First-principles data

Compound & Symmetry & Case & measured & Theory & Remark & Result \\
\hline
YAl3N4 & P3m1 & (11-20) surface, 4.9 Å film & - & DFT (PBEsol) & - & conduction band minimum below the vacuum level 2.64 eV \\
Zn & Fm-3m, #225 & (001)-oriented surface, 5.8 Å slab & Zn (P63/mmc): mean surface energy = 0.83 J/m² (at melting point) & DFT (PBEsol) & - & surface energy γ 1.07 J/m2 \\
Hf1 O10 Zr4 & I4/m, #87 & (101)-oriented surface, 8.5 Å slab & - & DFT (PBEsol) & - & conduction band minimum below the vacuum level 2.46 eV \\
Al2PAs & P3m1 & (11-20) surface, 6.0 Å film & - & DFT (PBEsol) & doubtful: it includes the strain energy of another functional's geometry & surface energy γ 0.86 J/m2 \\
Mo1 Nb1 S2 Se2 & P-6m2, #187 & V_Mo⁰ defect, 24-site supercell, all Δμ = 0 relative to the elemental phases & - & DFT (LDA) & doubtful: it includes the strain energy of another functional's geometry & ΔEf 5.06 eV \\
Pd6SiGe2 & P-6 & - & - & DFT (PBEsol) & - & D_calc 10.31 g/cc; average nearest-neighbor distance ⟨dNN⟩ 2.481 angstrom; unit cell dimension a 6.609 angstrom; lattice parameter c 3.456 angstrom; mean separation ⟨d⟩ between germanium and its 9 closest neighbors 2.591 angstrom; mean separation ⟨d⟩ between silicon and its 9 closest neighbors 2.528 angstrom \\
Co2 Fe3 & R-3m, #166 & (0001)-oriented surface, 4.1 Å slab & - & EAM (force field) & - & surface energy γ 2.19 J/m2 \\
rutile (TiO2) & - & (100)-oriented surface, 9.2 Å slab & TiO2 (rutile, P42/mnm): electron affinity = 4 eV (single crystal, derived from Au barrier height, assuming effective mass 9 m0, Au Schottky barrier) & HSEsol & - & conduction band minimum below the vacuum level 4.84 eV \\
In1 N4 Y3 & Pmmm, #47 & - & - & DFT (r2SCAN) & - & cell volume per atom 14.2 Å³/atom \\
Au2 Mn1 & I4/mmm, #139 & (001)-oriented surface, 13.0 Å slab & - & DFT (r2SCAN) & - & magnetization M 1.47 μB/atom \\
InGa4As5 & I-4 & (100) surface, 18.2 Å film & - & DFT (PBEsol) & - & surface energy γ 0.94 J/m2 \\
Ga3 S4 Sb1 & I4/mmm, #139 & (100)-oriented surface, 11.0 Å slab & - & DFT (PBE) & - & vacuum work function 4.19 eV \\